Simulation summary

Q: What does r2SCAN+rVV10 give for RbGeSbBr6 [P312]?
A: The main component Vzz of the EFG tensor at Rb is -0.92 ×10²¹ V/m², the asymmetry parameter η of the Rb EFG tensor is 0.00, the abs(CQ) for Rb is 2.98 MHz, the max. NQR freq. (Rb) is 1.49 MHz, the main component Vzz of the EFG tensor at Ge is -0.26 ×10²¹ V/m² and the asymmetry parameter η of the Ge EFG tensor is 0.00.

Q: What does r2SCAN give for Hf2ZrNiPd3As4 [No. 6]?
A: The main component Vzz of the EFG tensor at Zr is -2.58 ×10²¹ V/m², the asymmetry parameter η of the Zr EFG tensor is 0.31, the abs(CQ) for Zr is 11.0 MHz, the max. NQR freq. (Zr) is 3.23 MHz, the main component Vzz of the EFG tensor at Ni is 1.27 ×10²¹ V/m² and the asymmetry parameter η of the Ni EFG tensor is 0.13.

Task: estimate the r2SCAN result for Nb2Ir2InBi [No. 122].
Answer: main component Vzz of the EFG tensor at Nb -3.71 ×10²¹ V/m², asymmetry parameter η of the Nb EFG tensor 0.92, abs(CQ) for Nb 28.7 MHz, max. NQR freq. (Nb) 4.44 MHz, main component Vzz of the EFG tensor at In -0.99 ×10²¹ V/m² and asymmetry parameter η of the In EFG tensor 0.00

Task: estimate the r2SCAN+U result for FeMoSbO6 [P42nm].
Answer: main component Vzz of the EFG tensor at Sb -9.87 ×10²¹ V/m², asymmetry parameter η of the Sb EFG tensor 0.72, abs(CQ) for Sb 130 MHz and max. NQR freq. (Sb) 35.9 MHz